First-principles data

We ran DFT-r2SCAN on a vacancy of B next to interstitial H in h-BN (P63/mmc) (at the measured lattice, charge -1, C2v symmetry, local vibrational mode: the only one, mainly a stretch of N-H) and found that its harmonic vibrational frequency is 3254 cm⁻¹, its wavenumber ν̃ in the harmonic approximation for ²H on the defect's H site is 2385 cm⁻¹ and its mode wavenumber in the harmonic approximation (one N 1.02 Å from the defect's H labelled as ¹⁵N rather than ¹⁴N) is 3247 cm⁻¹. We ran rev-vdW-DF2 on the band of the antisymmetric C-H stretch of CH3 bonded to N (mixed with the antisymmetric C-H stretch of CH3 bonded to C; the higher in wavenumber of 2 such; 6 modes per cell) at the reacting site after the step Hf(NEtMe)4 → Hf(NEtMe)3* + NEtMe* on p(2×2) asymmetric-dimer phase of bare Si(100) (1.2 nm² supercell) (remark: the product may have lower forms) and found that its harmonic band position averaged over modes with intensities as weights is 2981 cm⁻¹. When a C dopant on a N site paired with a C dopant on a Si site in beta-trisilicon tetranitride (charge 0, Cs symmetry, local vibrational mode: the 3rd highest of 3, in a phonon gap) is calculated with HSE06 at r²SCAN's lattice (remark: its lab check passed, but had no case like this; may lie within the host's longitudinal optical band), the harmonic vibrational frequency is 773 cm⁻¹. When the band of the skeletal bend at Hf bonded to five F and O (mixed with the skeletal bend at Hf bonded to two F and four O; 2 modes per cell) on amorphous HfO2 with 6.7 F per nm² (1.2 nm² cell) is calculated with rev-vdW-DF2 (remark: such values missed their lab check in r2SCAN+rVV10; one small patch, and a learned potential made the glass; less sure, as it couples to atoms that were held), the harmonic band position averaged over modes with intensities as weights is 483 cm⁻¹. We ran r²SCAN+rVV10 on the band of the rock of CH3 bonded to N (mixed with the symmetric N-C stretch of CH3 bonded to N; Si-N stretch of N bonded to two C and Si; the 5th highest in wavenumber of 6 such; one mode per cell) at the reacting site after the step O-H* + SiMe2(NMe2)2 → O-SiMe(NMe2)2* + CH4 on a-SiO₂ surface at a coverage of 4.1 OH/nm² (1.5 nm² supercell) (remark: such values missed their lab check in r2SCAN+rVV10; one small patch, and a learned potential made the glass; the product may have lower forms) and found that its harmonic frequency is 1025 cm⁻¹ and its ω_harm (D in place of H) is 861 cm⁻¹. When an Al dopant on a Ga site paired with the O self-interstitial in indium gallium zinc oxide (InGaZnO₄) (P2/m) (Ga and Zn ordered in rows, charge +2, C1 symmetry, local vibrational mode: the 2nd highest of 5) is calculated with RPBE at r²SCAN's lattice (remark: its lab check passed, but had no case like this), the harmonic vibrational frequency is 783 cm⁻¹. When the band of the skeletal bend at N bonded to two C and Ge (mixed with the Ge-N stretch of N bonded to two C and Ge; skeletal bend at Ge bonded to three Ge and N; one mode per cell) at the reacting site after the step Ge-H* + SiMe3(NMe2) → Ge-NMe2* + SiHMe3 on H–Ge(100)(2×1) with one Ge–H bond per dimer atom (1.3 nm² supercell) is calculated with rev-vdW-DF2 (remark: the product may have lower forms), the harmonic frequency is 337 cm⁻¹. We ran RPBE at r²SCAN's lattice on a C dopant on an O site paired with an O monovacancy in corundum (aluminium oxide) (charge 0, C1 symmetry, local vibrational mode: the 2nd highest of 2, mainly a stretch of Al-C) (remark: its lab check passed, but had no case like this; may lie within the host's longitudinal optical band) and found that its harmonic vibrational frequency is 886 cm⁻¹. When gaseous H2S2 (name: disulfane) is calculated with ωB97X-D3(BJ), the harmonic frequency 1 of 6 (lowest to highest) is 462 cm⁻¹, the harmonic frequency 2 of 6 (lowest to highest) is 554 cm⁻¹, the harmonic frequency 3 of 6 (lowest to highest) is 929 cm⁻¹, the harmonic frequency 4 of 6 (lowest to highest) is 931 cm⁻¹, the harmonic frequency 5 of 6 (lowest to highest) is 2719 cm⁻¹ and the harmonic frequency 6 of 6 (lowest to highest) is 2721 cm⁻¹. When Si on Zr's site in monoclinic ZrO2 (P21/c) (charge 0, C1 symmetry, local vibrational mode: the 3rd highest of 3) is calculated with HSE06 at r²SCAN's lattice (remark: its lab check passed, but had no case like this; the structure may be metastable in r2SCAN; may lie within the host's longitudinal optical band), the harmonic vibrational frequency is 852 cm⁻¹.